Computed values

## Hf3CdC2 (P63/mmc), +2.4% biaxial strain in the (11-20) plane
PET-OMAD-S (machine-learned potential) results
strain energy: 14.30 meV atom⁻¹
average in-plane normal stress (+ tensile, − compressive): 5.902 GPa